Crystal	Method	Remark	Result
tetragonal zirconia-type ZrO₂(001)/CoAl(110) interface	r2SCAN+rVV10	this method failed a lab check: a work of adhesion's change between two substrates	work of separation 1.24 J m⁻²; work of adhesion W_ad (at most 2γ_metal) 1.24 J m⁻²; contact angle (CA) 122 °
film of tetragonal Ba₂Nb₅O₉(001) on cubic Ba₃SnO(100)	r2SCAN+rVV10	-	work of separation 1.53 J m⁻²; closest atomic contact across the interface 2.29 Å; contact potential difference Φ(Ba₂Nb₅O₉) − Φ(Ba₃SnO) 0.79 eV